* Au3TaS2Te2 (Cmm2, No. 35), Bi-for-Te substitution (Bi_{Te}), -0.8% biaxial strain in the (010) plane (indexed on the ordered cell), 25% Bi doping: r²SCAN calculated maximum gap around the Fermi energy 0.781 eV, calculated highest occupied to lowest unoccupied eigenvalue gap 0.000 eV